Simulation summary

formula  symmetry  case  theory  remark  computed band-gap energy [eV]
P4SO7  P-1  -  HSE06+D3  -  5.41
CsNaZn2P2  P4mm  -  r2SCAN meta-GGA  -  0.91
TaHf7N4  P3m1  +0.8% biaxial strain in the (0001) plane  HSE06 hybrid DFT  -  0.00
Ca2Ni2O5  P4/mmm  +3.6% biaxial strain in the (110) plane, other dimensions held  HSE06 hybrid DFT  doubtful  0.81
palmierite-type Ba3Nb2O8  -  at 4.5 GPa  MS1  -  5.34
RbKCo4Te4  C2/m  spins alternating (110) planes  DFT-LDA  -  0.00
CdAl4Sb4Se  R3m  -  GGA-PBEsol  -  0.74
Hf2TiS6  C2/m  on the lattice of Hf2TiSe6  HSE06+D3(BJ)  -  1.58